| Crystal | Symmetry | Functional | Result |
|---|---|---|---|
| KAgO2 | #63 | PBE | average volume per atom 20 Å³ per atom |
| YNi3Al2 | P6/mmm | r2SCAN | formation energy -0.6 eV atom⁻¹ |
| Ni2CoSi | #216 | r2SCAN | magnetization M 0.5 μ_B/atom |
| Y3AgGeS7 | #173 | HSE06 | average volume per atom 21 Å³ per atom |
| CuMoF8 | P4212 | r2SCAN+U | largest atomic magnetic moment 0.70 Bohr magnetons; saturation magnetic polarisation Js 0.00 T |
| Ti3MoC2Se2 | #156 | PBE | average volume per atom 14 Å³ per atom |
| orthorhombic PrMnO3 | - | r2SCAN+U | D_calc 6.69 g cm⁻³; energy above the convex hull of competing phases -60 meV atom⁻¹ |
| RbGa25Ge23Te24 | #146 | r2SCAN+rVV10 | bulk elastic modulus 18 GPa |